First-principles data

| Formula | System | Theory | Result |
|---|---|---|---|
| transition state in the aqueous cleavage of the Ge-H bond of GeH(SiH3)2-H (a cluster model of SiGe) by acid hydrolysis with H3O⁺ | 3 further explicit waters, etchant at 1 mol/L, direct path with no adduct; at this point: Ge-O forms, Ge-H breaks and 2 H transfers | B3LYP-D4/C-PCM | internuclear distance of the scissile Ge–H bond to the leaving group 1.806 Å; imaginary frequency (absolute value) 675 1/cm; interatomic distance r(Ge-O) for the developing bond 2.353 Å; angle of the bond being formed to the leaving-group bond 173 deg |
| the reactant complex of the gas-phase protolysis GeH(OH)3 + H2O → Ge(OH)4 + H2 | singlet | ωB97X-D3(BJ) | Ge-H internuclear distance for the bond broken in going from reactants to products 1.52 Å; Ge–H Mayer BO (bond cleaved in the reaction) 0.95; H-O internuclear distance for the bond broken in going from reactants to products 0.98 Å; H–O Mayer BO (bond cleaved in the reaction) 0.97; r(Ge–O) for the bond made in the reaction 3.46 Å; Mayer bond order of the Ge–O bond formed in the reaction 0.03 |
| GeH(OCH3)3 + CH3OH → Ge(OCH3)4 + H2 protolysis transition state in the gas phase | singlet path | ωB97X-D3(BJ) | d(Ge–H) of the breaking bond 1.88 Å; bond order (Mayer) of the Ge–H bond undergoing cleavage 0.46; d(H–O) of the breaking bond 1.19 Å; bond order (Mayer) of the H–O bond undergoing cleavage 0.45; Ge···O separation in the nascent bond 1.94 Å; Ge–O Mayer bond order (forming bond) 0.61 |